gaseous CF3OCF=CF2, name: perfluoro(methyl vinyl ether)
functional: r2SCAN-D4//ωB97X-D3(BJ)
adiabatic IP: 9.15 eV

In-doped SiGe (F-43m, 7.3×10²⁰ cm⁻³, 3.12% of Ge sites substituted), chemically ordered alloy, periodic neutral impurities, r2SCAN lattice of the undoped host
functional: r2SCAN
remark: not checked against measurements
mean lattice strain Δa/a on cell relaxation: 0.262 %
dopant lattice expansion coefficient β = (Δa/a)/N: 3.58 Å^3
computed strain-only band gap change ΔE_g on doping: 0.012 eV

silicon nitride Si-N scission by HF2⁻ with NH4⁺ (aqueous, cluster model SiF3-NHSiH3), extra explicit H2O: 3, etchant: 1 mol/L, preassociated, mechanism: associative
functional: ωB97M-V/C-PCM//B3LYP-D4
remark: this method missed its lab check; the vibrations don't confirm a saddle
Gibbs free energy change at 25 °C from the separated reactants to transition state 1 (Si-F bond-forming step): 34.4 kJ mol⁻¹

reaction Zn(O2CH)2(g) + e⁻ → Zn(O2CH)⁺(g) + O2CH⁻(g) + e⁻
functional: r2SCAN-D4//ωB97X-D3(BJ)
remark: not checked against measurements
thermochemical reaction threshold ΔE(0 K): 9.41 eV